Calculated properties

compound  space group  method  minimum first-shell distance around Mg [angstrom]  longest Mg bond length in the first coordination shell [angstrom]
MgCd₇Se₃Te₅  Cm  PBE  2.666  2.857
MgMo₄Al  C2/m  r2SCAN  2.852  3.263
Mg₂Zn₃O₅  Cm  r2SCAN  1.957  1.967
MgZn₃O₄  Pm  r2SCAN  1.958  1.966